First-principles data

With r²SCAN, we obtain for TaPd6Cu5 in Cmmm an interband contribution to ε_2 at 0.5 eV of 52, an interband contribution to ε_2 at 0.75 eV of 36, an interband contribution to ε_2 at 1 eV of 29, an interband contribution to ε_2 at 1.25 eV of 39, an interband contribution to ε_2 at 1.5 eV of 41 and an interband contribution to ε_2 at 2 eV of 28. Calculations on SrMgNi2In4 in Amm2 with r²SCAN yield an interband contribution to ε_2 at 3 eV of 15 and an interband contribution to ε_2 at 5 eV of 5.2. Calculations on Li4Ga in R-3m with r²SCAN yield an interband contribution to ε_2 at 3 eV of 6.8 and an interband contribution to ε_2 at 5 eV of 2.9. Calculations on CaY2MgAu4 in R-3m with r²SCAN yield an interband contribution to ε_2 at 0.5 eV of 104, an interband contribution to ε_2 at 0.75 eV of 53, an interband contribution to ε_2 at 1 eV of 24, an interband contribution to ε_2 at 1.25 eV of 13, an interband contribution to ε_2 at 1.5 eV of 8.0 and an interband contribution to ε_2 at 2 eV of 5.4.